Computed values

GGA-PBEsol predicts that In3Al2N2As3 [R3m] (+2.4% biaxial strain in the (0001) plane) has a density of states N(E) averaged over approximately E_F ± 0.2 eV of 0.078 states/eV per atom, an energy relative to the unstrained structure of 10.46 meV atom⁻¹ and a mean in-plane stress σ_∥ (positive = tensile) of 3.348 GPa.
GGA-PBEsol predicts that U2Pt2Sn [P4/mbm] (+3% shear strain between [100] and [001]) has a density of states N(E) averaged over approximately E_F ± 0.2 eV of 2.694 states/eV per atom, a spin polarization near the Fermi level of 74.85 %, a highest spin moment of any atom of 1.620 μB, an energy relative to the unstrained structure of 2.293 meV atom⁻¹ and a τ_shear of 1.173 GPa.